First-principles data

Q: What does r2SCAN with HSE06's shift give for amorphous Te48Si26As14S12 (remark: a learned potential made the glass)?
A: The index of refraction (n) for 1550 nm light is 2.853.

Task: estimate the r2SCAN with HSE06's shift result for amorphous Ge49S36Se15 (remark: a learned potential made the glass).
Answer: index of refraction (n) for 1550 nm light 3.287